* monoclinic V2CoO6, (20-1) facet, on: cation: r2SCAN+U adsorption energy of H2O on a metal or metalloid ion -1.22 eV, adsorption energy of NH3 on a metal or metalloid ion -1.46 eV, adsorption energy of H2O on a metal or metalloid ion less that of NH3 0.24 eV
* In3CsO5 (space group Pnma, orthorhombic), (101) facet: DFT (r2SCAN) adsorption energy of H2O on a metal or metalloid ion -1.19 eV, adsorption energy of NH3 on a metal or metalloid ion -0.80 eV, adsorption energy of H2O on a metal or metalloid ion less that of NH3 -0.39 eV
* VLa3O6 (space group Cmc2_1, orthorhombic), (110) facet: r2SCAN+U (remark: with the H2O split) adsorption energy of H2O on a metal or metalloid ion -1.48 eV, adsorption energy of CO on a metal or metalloid ion less that of H2O 1.20 eV
* PbMgCdO4 (space group Imma), (110) surface: DFT (r2SCAN) adsorption energy of H2O on a metal or metalloid ion -1.16 eV, adsorption energy of NH3 on a metal or metalloid ion -1.13 eV, adsorption energy of H2O on a metal or metalloid ion less that of NH3 -0.02 eV
* TiCoAs2O6 (space group C2/c, monoclinic), (010) facet: r2SCAN+U adsorption energy of H2O on a metal or metalloid ion -0.84 eV, adsorption energy of CO on a metal or metalloid ion -0.38 eV
* Ti3O5 (space group Cmcm), (023) surface: r2SCAN+U adsorption energy of H2O on a metal or metalloid ion -0.95 eV, adsorption energy of NH3 on a metal or metalloid ion -1.12 eV, adsorption energy of H2O on a metal or metalloid ion less that of NH3 0.17 eV
* Ti2MnCaO6 (space group R3, rhombohedral), (20-25) facet: r2SCAN+U adsorption energy of H2O on a metal or metalloid ion -1.36 eV, adsorption energy of NH3 on a metal or metalloid ion -1.42 eV, adsorption energy of H2O on a metal or metalloid ion less that of NH3 0.05 eV
* orthorhombic perovskite CrScO3, (121) facet: DFT (r2SCAN) (remark: with the H2O split) adsorption energy of H2O on a metal or metalloid ion -2.05 eV, adsorption energy of H2O on a metal or metalloid ion less that of NH3 -0.45 eV
* VCr2Li3O6 (space group C2/m, monoclinic), (20-1) facet: DFT (r2SCAN) (remark: with the H2O split) adsorption energy of H2O on a metal or metalloid ion -1.18 eV, adsorption energy of CO on a metal or metalloid ion less that of H2O 0.74 eV
* NiCaSi2O6 clinopyroxene, (110) facet: r2SCAN+U (remark: with the H2O split) adsorption energy of H2O on a metal or metalloid ion -2.06 eV
* Mn2In2O7 (space group Fd-3m), (110) surface, on: cation: DFT (r2SCAN) (remark: with the H2O split) adsorption energy of H2O on a metal or metalloid ion -2.57 eV, adsorption energy of H2O on a metal or metalloid ion less that of NH3 -1.57 eV
* Fe4CoZnO8 (space group R3m, rhombohedral), (11-20) facet, on: cation: r2SCAN+U (remark: with the H2O split) adsorption energy of H2O on a metal or metalloid ion -1.59 eV, adsorption energy of H2O on a metal or metalloid ion less that of NH3 -0.07 eV
* Ba2ZnGe2O7 (space group P-421m), (001) surface, on: cation: DFT (r2SCAN) adsorption energy of H2O on a metal or metalloid ion -1.10 eV, adsorption energy of NH3 on a metal or metalloid ion -0.70 eV, adsorption energy of H2O on a metal or metalloid ion less that of NH3 -0.40 eV
* Y5W2O12 (space group C2/m), (11-2) surface: r2SCAN+U (remark: with the H2O split) adsorption energy of H2O on a metal or metalloid ion -1.26 eV, adsorption energy of H2O on a metal or metalloid ion less that of NH3 -0.12 eV
* MnP2O7 (space group P6_3/m, hexagonal), (10-10) facet: r2SCAN+U (remark: with the H2O split) adsorption energy of H2O on a metal or metalloid ion -1.61 eV
* ZnGeO3 ilmenite, (0001) facet: DFT (r2SCAN) adsorption energy of H2O on a metal or metalloid ion -0.82 eV, adsorption energy of NH3 on a metal or metalloid ion -1.07 eV, adsorption energy of H2O on a metal or metalloid ion less that of NH3 0.25 eV